N2SiTi3 (P63/mmc), neutral O_i, 48-atom supercell by r2SCAN+rVV10 → DOS within ~0.4 eV of EF 0.365 states/eV per atom
Ag12GaZn3 (P4/mmm), neutral Vac_Ag (site 4 of 5), 32-atom supercell by r2SCAN+SOC → DOS within ~0.4 eV of EF 0.271 states/eV per atom
PdRh7 (Fm-3m), Au_Pd, 1 of 4 replaced by DFT (PBEsol) → DOS within ~0.4 eV of EF 1.519 states/eV per atom
HfZr3Se6Te2 (P3m1), Bi substituting for Se (site 2 of 6), 1 in 18 by r2SCAN meta-GGA → DOS within ~0.4 eV of EF 0.234 states/eV per atom
AlLaO6Ru2 (Pmn21) by SG4 → DOS within ~0.4 eV of EF 0.603 states/eV per atom
InLaPd (P31m) by r2SCAN meta-GGA → DOS within ~0.4 eV of EF 0.656 states/eV per atom
GaMgPd2 (P4/mmm) by r2SCAN meta-GGA (remark: doubtful) → DOS within ~0.4 eV of EF 0.344 states/eV per atom
CuMg4Se5 (Immm) by TASK → DOS within ~0.4 eV of EF 0.332 states/eV per atom
C15 Cr2Ta, Mn_Cr, 1 of 16 replaced by DFT-LDA → DOS within ~0.4 eV of EF 1.144 states/eV per atom
CuSnTi2 (P4/mmm) by HSE06 hybrid DFT → DOS within ~0.4 eV of EF 0.697 states/eV per atom
As6Rh7Yb4 (Im-3m), neutral Vac_Yb, 34-atom supercell by DFT (PBEsol) (remark: doubtful) → DOS within ~0.4 eV of EF 2.946 states/eV per atom, spin polarization near EF -23.84 %, net spin magnetisation per cell 1.881 Bohr magnetons
Hf13Re2Te10 (C2/m), pair in the middle configuration by TM → DOS within ~0.4 eV of EF 0.471 states/eV per atom
As2AuLaZn (P3m1) by HSE06 hybrid DFT → DOS within ~0.4 eV of EF 0.051 states/eV per atom
FeNb3Zr2 (R-3m), Ta_Nb, 1 of 12 replaced by HSE12s → DOS within ~0.4 eV of EF 0.643 states/eV per atom
C2Cr2N5Ti5 (R3m), Pb_Ti (site 3 of 5), x_Pb = 20% by MS-PBEl → DOS within ~0.4 eV of EF 0.253 states/eV per atom, spin polarization near EF 12.71 %, net spin magnetisation per cell 5.02 Bohr magnetons, maximum local spin moment 2.633 Bohr magnetons
Sb6Ti6Zr (P6/mmm), Mg_Ti, 1 of 12 replaced by BEEF-vdW → DOS within ~0.4 eV of EF 0.600 states/eV per atom
Sr3Ag8In3 (C2/m), Sn substituting for In (next to 6 Ag and 2 In), 1 in 6 by HSE06 hybrid DFT → DOS within ~0.4 eV of EF 0.395 states/eV per atom
SrLaSi3 (Cmcm), neutral Si vacancy (site 2 of 3), 30-atom cell by DFT (PBEsol) → DOS within ~0.4 eV of EF 0.475 states/eV per atom
BaPtPd2 (C2/m), neutral N interstitial, 36-atom cell by r2SCAN meta-GGA → DOS within ~0.4 eV of EF 0.570 states/eV per atom
Ga4Pt6Sr (P-6m2), Pb_Ga (9-fold site), 1 of 12 replaced by MS1 → DOS within ~0.4 eV of EF 0.377 states/eV per atom
AgGa9Y2 (P4/mmm) by HSE06 hybrid DFT → DOS within ~0.4 eV of EF 0.241 states/eV per atom
ordered ZrS1.25Se0.25Te0.5 (Pm), Br_S (site 5 of 5), 1 of 15 replaced by HSE06+D3(BJ) → DOS within ~0.4 eV of EF 0.217 states/eV per atom
Mo3P (trimolybdenum phosphide) (I-42m), Se_P, x_Se = 25% by DFT (PBEsol) → DOS within ~0.4 eV of EF 0.720 states/eV per atom
ordered In0.75Al0.25P0.25Sb0.75 (R3m), Bi_Sb (next to 1 Al and 3 In), x_Bi = 16.7% by r2SCAN+rVV10 → DOS within ~0.4 eV of EF 0.043 states/eV per atom